{"formula": "monoclinic K2NdHoTe4", "sg": "P2/m, #10", "xc": "r2SCAN+rVV10", "effective mass of holes in the a direction [m_e]": 0.38, "hole effective mass along b [m_e]": 0.38, "mh* (⊥ ab plane) [m_e]": 2.1}
{"formula": "Cs2CeBi2S6", "sg": "C2/m", "xc": "r2SCAN+rVV10", "hole effective mass mh* at 7° from [100] [m_e]": 0.77, "hole effective mass along b [m_e]": 0.94, "valence-band hole effective mass at an angle of 7° to the reciprocal axis c* [m_e]": 4.4}